Within RPBE on r2SCAN+rVV10 geometries, Na single atom on defective free-standing graphene with one C vacancy (remark: not checked against measurements) is found to have a barrier to pass through the sheet from where it lands of 5.79 eV. Within r2SCAN+rVV10, the reaction SiH2Cl2(g) → SiH2Cl* + Cl* (dissociative adsorption) at two neighbouring atoms of a step's edge (bare C and bare C) on otherwise H-covered 4H-SiC(0001) with bilayer steps (2.62 nm² cell) is found to have a zero-point correction to the adsorption energy before reaction of 0.01 eV and a zero-point correction to the reaction energy (from the separated reactants to the product) of 0.08 eV. Within ωB97M-V//ωB97X-D3(BJ), the gas-phase dissociative ionization e⁻ + MnCl(CO)4 → Mn(CO)4 + Cl⁺ + 2 e⁻ (remark: not checked against measurements; a ground state's spin is unsure) is found to have a thermochemical threshold energy at 0 K of 17.03 eV. Within transition-state theory on rev-vdW-DF2//r2SCAN+rVV10, the reaction CH3O3S* + H2O → MeSO3H + OH* at a full inhibitor layer of methanesulfonic acid (bound by MeSO3H + OH* → CH3SO3* + H2O; 4.2 per nm²) on amorphous HfO₂ surface bearing 6.7 OH groups per nm² (10 Pa gas pressure, 1.19 nm² cell) (remark: r2SCAN+rVV10 missed its lab check on layers' densities and losses; a higher saddle may lie on the way; an upper limit; one patch of a glass that a learned potential made; the loss may only thin the layer) is found to have a log10 of the net rate per site in s⁻¹, ignoring competing reactions (150 °C) of -18.8, a log10 of the net rate per site in s⁻¹, ignoring competing reactions (250 °C) of -15.0, a log10 of the net rate per site in s⁻¹, ignoring competing reactions (350 °C) of -12.4 and a log10 of the net rate per site in s⁻¹, ignoring competing reactions (450 °C) of -10.5. Within ωB97X-D3(BJ), gaseous B(CF3)3⁺ (doublet, rearranged, cation of: tris(trifluoromethyl)borane) (remark: the ion is at best metastable) is found to have a shortest B-C distance of 1.627 Å. The ligand transfer O* + SO2Cl2 → O-SO2Cl* + Cl*, which hands Cl to a top Ti atom (originally bonded to 5 O) on TiO₂ (rutile, P4₂/mnm, clean (110) surface) (cell area 1.15 nm²) was studied in transition-state theory on r2SCAN+rVV10 (remark: not checked against measurements; a higher saddle may lie on the way; sensitive to the slab's thickness; the barrier may be largely the molecule's release from another site), where its log10 of the rate of crossing the barrier in s⁻¹ (from the gas at 1 Torr, per free site, 150 °C) equals -8.7, its log10 of the rate of crossing the barrier in s⁻¹ (from the gas at 1 Torr, per free site, 250 °C) equals -6.9, its log10 of the rate of crossing the barrier in s⁻¹ (from the gas at 1 Torr, per free site, 350 °C) equals -5.6, its log10 of the rate constant of crossing the barrier in s⁻¹ (from the adsorbed state, 150 °C) equals -7.8, its log10 of the rate constant of crossing the barrier in s⁻¹ (from the adsorbed state, 250 °C) equals -3.8 and its log10 of the rate constant of crossing the barrier in s⁻¹ (from the adsorbed state, 350 °C) equals -1.1. Within transition-state theory on r2SCAN+rVV10, the reaction Si-O + HF → Si-F + H-O of one molecule with one Si-O bond in amorphous SiO2 of ordinary density, built by bond switching (at one 1.64 Å bond picked for a low product, with the attacked Si bonded to 4 O, and the leaving O to 2 Si at an angle of 143° to the bond) (remark: not checked against measurements; the glass is a bond-switching model; no tunnelling or back reaction) is found to have a log10 of the prefactor in s⁻¹ (including the zero-point term, 25 °C) of 12.8, a log10 of the rate constant in s⁻¹ (once the molecule is beside the bond, 400 °C) of 4.9, a log10 of the rate per bond in s⁻¹ (in equilibrium with the gas at 1 bar, 400 °C) of 1.2, a log10 of the prefactor in s⁻¹ (including the zero-point term, 400 °C) of 11.9, a log10 of the rate constant in s⁻¹ (once the molecule is beside the bond, 900 °C) of 7.6 and a log10 of the rate per bond in s⁻¹ (in equilibrium with the gas at 1 bar, 900 °C) of 3.0. Within r2SCAN, interstitial H in amorphous In-Ga-Zn oxide (In:Ga:Zn = 4:1:1) (charge -1, with H bonded to In at 1.77 Å, and 2.56 Å from the nearest O) (remark: a learned potential made the glass; this method's wavenumbers just missed their lab check) is found to have a highest harmonic wavenumber of H of 1545 cm-1 and a Bader charge of H of -0.39 e.